Calculated properties

When a neutral selenium-on-sulfur antisite defect (site 2 of 3) in trigonal Zr2S3Se [No. 156] (calculated in a cell of 24 atoms) is calculated with PBE+D3(BJ), the mean outward shift of the defect site's first shell of neighbours is 0.084 Å and the largest shift of a host atom is 0.244 Å.

When a neutral missing aluminum atom in trigonal ScInAlN3 [No. 156] (calculated in a cell of 24 atoms) is calculated with DFT-PBEsol, the mean outward shift of the defect site's first shell of neighbours is 0.141 Å and the largest shift of a host atom is 0.171 Å.

We ran DFT-PBEsol on a neutral molybdenum-on-tungsten antisite defect in orthorhombic MoWSi4 [No. 65] (calculated in a cell of 36 atoms) and found that its mean outward shift of the defect site's first shell of neighbours is -0.003 Å and its largest shift of a host atom is 0.004 Å.

We ran DFT-r2SCAN on a neutral Hf vacancy in zinc-blende HfC [F-43m] (32-atom cell) and found that its mean outward shift of the defect site's first shell of neighbours is 0.327 Å and its largest shift of a host atom is 0.327 Å.